Computed values

r2SCAN meta-GGA run on Ni4ZrHf2Si4 [C2/m], neutral Si_i, vs. pure elements, 33 atoms/cell finished: formation energy = 2.9 eV
HSEsol run on GaAgLa6 [I4/mmm], (100) surface, thickness t = 13.3 Å (remark: doubtful: it includes the strain energy of another functional's geometry) finished: γ_surf = 0.8 J/m^2